revTPSS run on CaAl2O4 [P21/m], (010) surface, 9.4 Å film (remark: doubtful: it includes the strain energy of another functional's geometry) finished: surface energy = 1.0 J/m2
PET-MAD-S 1.6 (machine-learned potential) run on CaY8 [I4/mmm], (110) surface, 15.0 Å film finished: surface energy = 1.1 J/m2
DFT-r2SCAN run on intermetallic NiCu4Al2(11-20) slab [R3m], thickness t = 6.6 Å finished: surface energy = 1.5 J/m2
TM run on CrIr [P-6m2], (11-20) surface, 12.0 Å film finished: surface energy = 3.7 J/m2
GAM run on intermetallic MgYPd(10-10) slab [P-62m], thickness t = 6.4 Å (remark: doubtful: it includes the strain energy of another functional's geometry) finished: surface energy = 1.4 J/m2
DFT (LDA) run on Ba4SiGe [R-3m], (11-20) surface, 13.9 Å film (remark: doubtful: it includes the strain energy of another functional's geometry) finished: surface energy = 0.5 J/m2
r2SCAN+SOC run on Ag3Cu [P4/mmm], (110) surface, 8.0 Å film finished: surface energy = 1.1 J/m2
DFT-HSE06 run on BeZn2S3 (beryllium zinc sulfide) [Imm2], (010) facet, thickness t = 11.0 Å finished: surface energy = 0.5 J/m2
PET-MAD-S 1.6 (machine-learned potential) run on intermetallic WRh5(010) slab [Amm2], thickness t = 8.2 Å finished: surface energy = 2.9 J/m2
DFT-r2SCAN run on MgPdF4 [Cmmm], (010) surface, 10.0 Å film finished: surface energy = 0.3 J/m2
DFT-HSE06 run on Ni3Si4 (nickel silicide) [C2/m], (001) facet, thickness t = 9.0 Å (remark: doubtful: it includes the strain energy of another functional's geometry) finished: surface energy = 1.5 J/m2
DFT-r2SCAN run on tellurium (Te) [P3_121], (0001) facet, thickness t = 4.0 Å finished: surface energy = 0.4 J/m2